alpha-Al2O3 in R-3c, interstitial H next to interstitial O, charge -1 by r2SCAN -> net Bader charge of one aluminum atom located 3.2 Å from the centre of the defect 2.51 e, net Bader charge of one aluminum atom located 3.4 Å from the centre of the defect 2.50 e, net Bader charge of one oxygen atom located 3.4 Å from the centre of the defect -1.66 e, net Bader charge of one oxygen atom located 5.1 Å from the centre of the defect -1.66 e, net Bader charge of one aluminum atom located 5.2 Å from the centre of the defect 2.50 e, net Bader charge of one oxygen atom located 5.2 Å from the centre of the defect -1.67 e
amorphous In-Ga-Zn-O (In:Ga:Zn = 4:1:1), O atom (bonded to 3 In and 1 Zn at 2.14 to 2.19 Å) (the higher in coupling of 2 such), defect-free quenched configuration #2 by r2SCAN with semicore states (remark: such values missed their lab check; a learned potential made the glass) -> ¹⁷O quadrupole coupling C_Q (eQV_zz/h) 3.33 MHz
the gas-phase reaction MgI → Mg + I by ωB97M-V//PBE0-D3(BJ) (remark: not checked against measurements) -> bond dissociation enthalpy, ΔH_298 161.5 kJ mol⁻¹, reaction Gibbs free energy at 298 K and 1 bar 139 kJ mol⁻¹, reaction Gibbs free energy at 500 K and 1 bar 123 kJ mol⁻¹, reaction Gibbs free energy at 700 K and 1 bar 107 kJ mol⁻¹
a single Ru adatom on Cu(111) with Sn in a quarter of its top layer by r2SCAN+rVV10 (remark: functionals disagree on its spin; the added element's arrangement is assumed) -> adatom–surface-atom exchange energy -0.920 eV